{"formula": "vanadium nitride (VN)", "sg": "P-6m2", "case": "Hf impurity, element-rich limits at μi = μi(pure element) or where a vacancy formation energy reaches zero, other compounds neglected", "xc": "PBEsol on r2SCAN geometries", "remark": "the same calculation in r2SCAN missed its lab check; this route is in doubt", "equilibrium activation energy of diffusion by V vacancies, from its most stable site (V-rich) [eV]": 6.87, "equilibrium activation energy of diffusion by V vacancies, from its most stable site (N-rich) [eV]": 4.11}